{"formula": "CaNi3Sb2(100) surface", "sg": "No. 12", "case": "21.3 Å slab", "xc": "DFT-PBEsol", "specific surface energy [J m⁻²]": 1.13}
{"formula": "Y2HfGa2", "case": "(100)-oriented film, ca. 14 Å thick, in the ordered crystal's own setting, outermost Ga sites occupied by Pb", "xc": "HSE03", "calculated electronic band gap [eV]": 0.00}
{"formula": "CsHgTlCl6(11-20) surface", "sg": "No. 149", "case": "3.4 Å slab", "xc": "r2SCAN+rVV10", "conduction band minimum below the vacuum level [eV]": 4.15}
{"formula": "MgPtPd4", "sg": "No. 65", "xc": "DFT-PBEsol", "θD from elastic constants [K]": 317.3}
{"formula": "Mg2PtSn(0001) surface", "sg": "No. 194", "case": "12.6 Å slab", "xc": "AM05", "remark": "doubtful", "density of states within about 0.2 eV of the Fermi energy [states/eV per atom]": 0.292}
{"formula": "K2LaReN4(100) surface", "sg": "No. 82", "case": "15.2 Å slab", "xc": "DFT-PBEsol", "ionization potential [eV]": 3.61}
{"formula": "Y2Sc4O9", "sg": "No. 8", "xc": "HSE12s", "calculated largest gap near EF [eV]": 5.653, "calculated highest occupied to lowest unoccupied eigenvalue gap [eV]": 5.653}
{"formula": "Sc4ZnC2Bi", "sg": "No. 187", "xc": "DFT-PBEsol", "density of states within about 0.4 eV of the Fermi energy [states/eV per atom]": 0.598}
{"formula": "Rb2CdZn2S4", "sg": "C2/m", "case": "(010) surface, 7.7 Å film", "xc": "DFT-PBEsol", "calculated lowest direct band-gap energy E_dir [eV]": 1.644}
{"formula": "TiBi4(001) surface", "sg": "No. 15", "case": "9.0 Å slab", "xc": "r2SCAN+SOC", "E_vac − EF [eV]": 4.09}
{"formula": "Cu2Ge(001) surface", "sg": "No. 129", "case": "11.9 Å slab", "xc": "DFT (LDA)", "E_vac − EF [eV]": 4.90}
{"formula": "Ni5Ge", "case": "(100)-oriented film, thickness of about 11 Å, with substitution of the outermost Ni by Co", "xc": "HISS", "density of states within about 0.2 eV of the Fermi energy [states/eV per atom]": 0.211, "spin polarization ratio near the Fermi energy [%]": 11.37, "max. atomic spin moment ms [μB]": 1.927}
{"formula": "Sc2MoO6", "sg": "No. 136", "case": "neutral scandium-on-molybdenum antisite, 36-atom supercell", "xc": "DFT-PBEsol", "remark": "doubtful: the moment doesn't fit the electron count, so bands are partly filled on this k-mesh", "total magnetization of the cell [μB]": 2.184, "max. atomic spin moment ms [μB]": 0.287}
{"formula": "Be2SnPbSb4", "sg": "No. 82", "xc": "vdW-DF2", "atomic volume [Å3/atom]": 31.8}
{"formula": "MgCoCrS4", "sg": "No. 74", "case": "neutral chromium-on-cobalt antisite, 28-atom supercell", "xc": "MN15", "calculated largest gap near EF [eV]": 2.994, "calculated highest occupied to lowest unoccupied eigenvalue gap [eV]": 2.994, "total magnetization of the cell [μB]": 15, "max. atomic spin moment ms [μB]": 3.218}
{"formula": "Hf2Zr2CN(100) surface", "sg": "No. 65", "case": "3.8 Å slab", "xc": "DFT-HSE06", "calculated electronic band gap [eV]": 0.00}